ordered Sc0.125Al0.875N (space group Cm), interstitial titanium atom (Ti_i), ordered phase of the alloy by DD-RSH-CAM (remark: a lower state may be missing; this method missed its lab check on levels) => emission width at 300 K (electron capture at charge +3) 0.67 eV
InAl7N8 (space group Cm), Sb on In's site, an ordered alloy by DD-RSH-CAM (remark: a charge may not be stable) => emission width at 300 K (hole capture at charge +1) 0.72 eV
c-boron nitride, lanthanum substitutional on boron (La_B) by HSE (remark: not converged with the cell's size) => emission width at 300 K (electron capture at charge +1) 0.59 eV
4H-SiC (space group P63mc), Mn on C's site, on the 2a site with 4 Si neighbours at a mean 1.89 Å by DD-RSH-CAM (remark: this method missed its lab check on levels) => emission width at 300 K (hole capture at charge +1) 0.46 eV
corundum (aluminum oxide), molybdenum substitutional on aluminum (Mo_Al) by DD-RSH-CAM => emission width at 300 K (electron capture at charge +1) 0.83 eV
zinc-blende boron phosphide (space group F-43m), magnesium substitutional on boron (Mg_B) by DD-RSH-CAM (remark: this method missed its lab check on levels) => emission width at 300 K (electron capture at charge 0) 0.27 eV
zinc-blende gallium phosphide (space group F-43m), interstitial tantalum atom (Ta_i) by DD-RSH-CAM (remark: a lower state may be missing; this method missed its lab check on levels) => emission width at 300 K (electron capture at charge +2) 0.23 eV
ordered Ga0.125Al0.875N (space group Cm), interstitial chromium atom (Cr_i), ordered phase of the alloy by HSE (remark: a lower state may be missing; this method missed its lab check on levels) => emission width at 300 K (hole capture at charge +1) 0.59 eV
monoclinic HfO2 (space group P21/c), interstitial C by HSE (remark: a lower state may be missing; a charge may not be stable; this method missed its lab check on levels) => emission width at 300 K (hole capture at charge +1) 0.93 eV
wurtzite beryllium oxide, antimony substitutional on beryllium (Sb_Be) by HSE => emission width at 300 K (hole capture at charge 0) 0.86 eV
Si2ON2 (space group Cmc21), interstitial Cr by HSE (remark: a lower state may be missing; this method missed its lab check on levels) => emission width at 300 K (electron capture at charge +2) 0.78 eV
zinc-blende aluminum arsenide (space group F-43m), rhodium substitutional on aluminum (Rh_Al) by HSE => emission width at 300 K (electron capture at charge +1) 0.30 eV
rutile tin dioxide, lanthanum substitutional on tin (La_Sn) by DD-RSH-CAM (remark: a lower state may be missing; this method missed its lab check on levels) => emission width at 300 K (electron capture at charge 0) 0.72 eV
Dy2O3 (space group Ia-3), N on O's site by HSE (remark: not checked against measurements) => emission width at 300 K (electron capture at charge 0) 0.63 eV
zinc-blende cadmium sulphide (space group F-43m), interstitial titanium atom (Ti_i) by HSE (remark: a lower state may be missing; this method missed its lab check on levels) => emission width at 300 K (hole capture at charge +2) 0.46 eV
α-silicon nitride (space group P31c), calcium substitutional on silicon (Ca_Si), 6c Wyckoff site, 4 N neighbors, mean distance 1.74 Å by HSE (remark: a charge may not be stable) => emission width at 300 K (electron capture at charge -1) 0.73 eV
wurtzite gallium nitride (space group P63mc), iridium substitutional on gallium (Ir_Ga) by HSE => emission width at 300 K (electron capture at charge +2) 0.55 eV
beta-gallium(III) oxide, interstitial tungsten atom (W_i) by HSE (remark: a lower state may be missing; this method missed its lab check on levels) => emission width at 300 K (hole capture at charge +4) 0.69 eV
tetragonal PTO, bismuth substitutional on lead (Bi_Pb) by HSE (remark: this method missed its lab check on levels) => emission width at 300 K (hole capture at charge 0) 0.62 eV
zinc-blende ZnSe, iron substitutional on zinc (Fe_Zn) by DD-RSH-CAM (remark: this method missed its lab check on levels) => emission width at 300 K (electron capture at charge +1) 0.31 eV
trigonal yttrium oxyfluoride, sulfur substitutional on oxygen (S_O) by DD-RSH-CAM (remark: a charge may not be stable; the carriers may be the host's own) => emission width at 300 K (hole capture at charge -1) 0.70 eV
ferroelectric orthorhombic zirconium dioxide, tantalum substitutional on zirconium (Ta_Zr) by DD-RSH-CAM (remark: this method missed its lab check on levels) => emission width at 300 K (hole capture at charge 0) 0.71 eV
tetragonal magnesium fluoride, sulfur substitutional on fluorine (S_F) by HSE (remark: not checked against measurements) => emission width at 300 K (hole capture at charge -1) 0.86 eV
FeSi-type RuSi (space group P213), interstitial Zn by HSE (remark: an unsure finite-size correction; a lower state may be missing; a less sure level; a charge may not be stable; this method missed its lab check on levels) => emission width at 300 K (electron capture at charge +2) 0.16 eV
ordered Hf0.5Zr0.5O2 (space group P21), fluorine substitutional on oxygen (F_O), ordered alloy, lattice site 2a, coordination shell Zr ×2, Hf ×1, O ×1 at avg. 2.21 Å by DD-RSH-CAM (remark: a charge may not be stable; this method missed its lab check on levels) => emission width at 300 K (hole capture at charge 0) 0.67 eV
hexagonal molybdenum ditelluride, phosphorus substitutional on molybdenum (P_Mo) by HSE (remark: this method missed its lab check on levels) => emission width at 300 K (hole capture at charge -1) 0.17 eV
rutile (titanium dioxide), tin substitutional on titanium (Sn_Ti) by HSE (remark: not converged with the cell's size; a charge may not be stable) => emission width at 300 K (electron capture at charge +1) 0.71 eV
B-tantala (space group C2/c), chlorine substitutional on oxygen (Cl_O), 4e Wyckoff site, 2 Ta neighbours, mean distance 1.91 Å by HSE (remark: this method missed its lab check on levels) => emission width at 300 K (hole capture at charge 0) 0.57 eV
C (carbon) (space group Fd-3m), substitutional magnesium (Mg_C) by HSE => emission width at 300 K (hole capture at charge -2) 0.29 eV
periclase (magnesium oxide), boron substitutional on magnesium (B_Mg) by HSE (remark: this method missed its lab check on levels) => emission width at 300 K (hole capture at charge 0) 0.99 eV
MgAl2O4 spinel (space group Fd-3m), La on Al's site by HSE => emission width at 300 K (electron capture at charge +1) 0.64 eV
tetragonal BTO (space group P4mm), interstitial nickel atom (Ni_i) by HSE (remark: the perfect host is probably unstable at 0 K; a lower state may be missing; this method missed its lab check on levels) => emission width at 300 K (hole capture at charge +1) 0.78 eV